Computed values

PBEsol run on Al3CoCu2Hf2Zr(010) surface (No. 38), 22.3 Å thick finished: density of states N(E) averaged over approximately EF ± 0.2 eV = 0.728 states/eV per atom
LDA run on GaTi(001) surface (No. 141), 4.8 Å thick finished: density of states N(E) averaged over approximately EF ± 0.2 eV = 1.421 states/eV per atom
r²SCAN+rVV10 run on CrPd8(100) surface (No. 139), 8.2 Å thick (remark: not the ground state) finished: density of states N(E) averaged over approximately EF ± 0.2 eV = 1.590 states/eV per atom, spin polarization around the Fermi energy = 47.04 %, maximum spin magnetic moment on a single atom = 3.367 μB
GAM run on Au9Sn(010) surface (No. 12), 8.3 Å thick finished: density of states N(E) averaged over approximately EF ± 0.2 eV = 0.316 states/eV per atom
PBEsol run on PoTb (No. 225) finished: density of states N(E) averaged over approximately EF ± 0.2 eV = 4.621 states/eV per atom, mean Fermi speed = 0.716 10⁵ m/s, spin polarization around the Fermi energy = -90.12 %, maximum spin magnetic moment on a single atom = 5.595 μB
LDA run on AgLa5Zn4(110) surface (No. 123), 10.5 Å thick (remark: doubtful: the cells may differ in a second way, such as a distortion that only some of them made, so their differences needn't come from the stated change) finished: density of states N(E) averaged over approximately EF ± 0.2 eV = 0.952 states/eV per atom
r²SCAN+SOC run on ordered Ta0.875Nb0.125 (No. 139) finished: density of states N(E) averaged over approximately EF ± 0.2 eV = 1.337 states/eV per atom
HSE12 run on IrLaPRhSn(100) surface (No. 129), 8.2 Å thick finished: density of states N(E) averaged over approximately EF ± 0.2 eV = 0.381 states/eV per atom
HSE06 run on CuNiYZn(11-20) surface (No. 160), 8.3 Å thick finished: density of states N(E) averaged over approximately EF ± 0.2 eV = 0.427 states/eV per atom
LDA run on C3Hf6N2O(100) surface (No. 12), 20.5 Å thick finished: density of states N(E) averaged over approximately EF ± 0.2 eV = 0.255 states/eV per atom
r2SCAN run on monoclinic Pt3Si(110) surface, 9.1 Å thick finished: density of states N(E) averaged over approximately EF ± 0.2 eV = 0.556 states/eV per atom
r²SCAN+SOC run on LaPSc(100) surface (No. 139), 8.3 Å thick finished: density of states N(E) averaged over approximately EF ± 0.2 eV = 1.151 states/eV per atom